DFT results

[r2SCAN+rVV10 with HSE06 band edges] P63/mmc MoS2(0001) on F-43m VFeSb(110): valence band offset ΔEv (positive if lower in VFeSb) = 0.0469 eV, conduction band offset ΔEc (positive if lower in VFeSb) = 0.0482 eV
[r2SCAN+rVV10 with HSE06 band edges] R-3m AgScO2 (0001)/6H SiC (0001)B stack: valence band offset ΔEv (positive if lower in SiC) = -1.52 eV, conduction band offset ΔEc (positive if lower in SiC) = -0.914 eV
[r2SCAN+rVV10 with HSE06 band edges] P-3m1 SrMg2N2(0001) on P63/mmc MoTe2(0001): valence band offset ΔEv (positive if lower in MoTe2) = 0.552 eV, conduction band offset ΔEc (positive if lower in MoTe2) = 2.29 eV
[r2SCAN+rVV10 with HSE06 band edges] Pm-3m BaZrO3 (100)/Pnma MoO3 (100) stack: valence band offset ΔEv (positive if lower in MoO3) = 1.97 eV, conduction band offset ΔEc (positive if lower in MoO3) = 3.44 eV
[r2SCAN+rVV10 with HSE06 band edges] C2/c BiVO4 (110)/C2/c Nb2O5 (001) stack: valence band offset ΔEv (positive if lower in Nb2O5) = 1.11 eV, conduction band offset ΔEc (positive if lower in Nb2O5) = 0.139 eV
[r2SCAN+rVV10 with HSE06 band edges] Pnma Cs2S(001) on F-43m CdS(100): valence band offset ΔEv (positive if lower in CdS) = 1.78 eV, conduction band offset ΔEc (positive if lower in CdS) = 2.88 eV
[r2SCAN+rVV10 with HSE06 band edges] P-3m1 Pr2O2Se (0001)/F-43m GaAs (111)B stack (remark: 4f levels left out): valence band offset ΔEv (positive if lower in GaAs) = -0.833 eV, conduction band offset ΔEc (positive if lower in GaAs) = 0.863 eV
[r2SCAN+rVV10 with HSE06 band edges] Fdd2 Sr3As4 (010)/R-3m Ba2NF (0001) stack: valence band offset ΔEv (positive if lower in Ba2NF) = 0.234 eV, conduction band offset ΔEc (positive if lower in Ba2NF) = -0.474 eV
[r2SCAN+rVV10 with HSE06 band edges] Pbam Pb3O4 (100)/Fd-3m Ge (110) stack: valence band offset ΔEv (positive if lower in Ge) = -1.38 eV, conduction band offset ΔEc (positive if lower in Ge) = -0.304 eV
[r2SCAN+rVV10 with HSE06 band edges] I4/mmm CaO2(001) on P-1 HfZrO4(001) [baddeleyite (001)]: valence band offset ΔEv (positive if lower in HfZrO4) = 1.16 eV, conduction band offset ΔEc (positive if lower in HfZrO4) = 0.898 eV
[r2SCAN+rVV10 with HSE06 band edges] I-43m Ca4Al6O13 (100)/Pm-3m BaSnO3 (100) stack: valence band offset ΔEv (positive if lower in BaSnO3) = -0.348 eV, conduction band offset ΔEc (positive if lower in BaSnO3) = 2.66 eV
[r2SCAN+rVV10 with HSE06 band edges] P63mc ZnO (11-20)/Cmcm Ta3N5 (110) stack: valence band offset ΔEv (positive if lower in Ta3N5) = -0.707 eV, conduction band offset ΔEc (positive if lower in Ta3N5) = -0.421 eV
[r2SCAN+rVV10 with HSE06 band edges] P-3m1 Rb2PtC2 (11-20)/P-3m1 La2O3 (0001) stack, fit 3: valence band offset ΔEv (positive if lower in La2O3) = 2.12 eV, conduction band offset ΔEc (positive if lower in La2O3) = -1.66 eV
[r2SCAN+rVV10 with HSE06 band edges] P-4m2 InGaSb2 (100) [zincblende (110)]/Pnma GeSe (100) stack: valence band offset ΔEv (positive if lower in GeSe) = 0.316 eV, conduction band offset ΔEc (positive if lower in GeSe) = -0.904 eV
[r2SCAN+rVV10 with HSE06 band edges] F-43m ZnSe(110) on P63/m Si3N4(10-10): valence band offset ΔEv (positive if lower in Si3N4) = 0.846 eV, conduction band offset ΔEc (positive if lower in Si3N4) = -2.60 eV
[r2SCAN+rVV10 with HSE06 band edges] F-43m SiC (110)/Fm-3m MgO (100) stack: valence band offset ΔEv (positive if lower in MgO) = 2.19 eV, conduction band offset ΔEc (positive if lower in MgO) = -2.28 eV [observed: the interface of MgO with SiC (4H): valence band offset = 3.65 eV (in size, 8 degree miscut substrate, photoemission), conduction band offset = 0.92 eV (in size, 8 degree miscut substrate, photoemission)]
[r2SCAN+rVV10 with HSE06 band edges] R-3m Ba3Nb2O8(0001) on Fd-3m Si(111): valence band offset ΔEv (positive if lower in Si) = -0.927 eV, conduction band offset ΔEc (positive if lower in Si) = 4.15 eV
[r2SCAN+rVV10 with HSE06 band edges] Amm2 BaTiO3(100) on P4/nmm BiOF(001): valence band offset ΔEv (positive if lower in BiOF) = 0.871 eV, conduction band offset ΔEc (positive if lower in BiOF) = 0.183 eV
[r2SCAN+rVV10 with HSE06 band edges] Pnma MoO3 (100)/F-43m ZnTe (100) stack: valence band offset ΔEv (positive if lower in ZnTe) = -2.87 eV, conduction band offset ΔEc (positive if lower in ZnTe) = -1.70 eV
[r2SCAN+rVV10 with HSE06 band edges] R-3m SmSI (0001)/F-43m GaAs (111)B stack, fit 2 (remark: 4f levels left out): valence band offset ΔEv (positive if lower in GaAs) = -2.60 eV, conduction band offset ΔEc (positive if lower in GaAs) = -0.732 eV
[r2SCAN+rVV10 with HSE06 band edges] P41212 TeO2 (101)/P42/mnm SnO2 (101) stack, fit 2: valence band offset ΔEv (positive if lower in SnO2) = 0.611 eV, conduction band offset ΔEc (positive if lower in SnO2) = 1.88 eV
[r2SCAN+rVV10 with HSE06 band edges] R-3m Bi2Te3 (0001)/Fm-3m Li2O (111) stack: valence band offset ΔEv (positive if lower in Li2O) = 0.167 eV, conduction band offset ΔEc (positive if lower in Li2O) = -6.24 eV
[r2SCAN+rVV10 with HSE06 band edges] Pmc21 InGaN2(010) [wurtzite (10-10)] on I4/mmm Ba4Sb2O(001): valence band offset ΔEv (positive if lower in Ba4Sb2O) = -0.965 eV, conduction band offset ΔEc (positive if lower in Ba4Sb2O) = -0.327 eV
[r2SCAN+rVV10 with HSE06 band edges] Fm-3m BaF2 (111)/P212121 BaSiO3 (001) stack: valence band offset ΔEv (positive if lower in BaSiO3) = -1.96 eV, conduction band offset ΔEc (positive if lower in BaSiO3) = 0.414 eV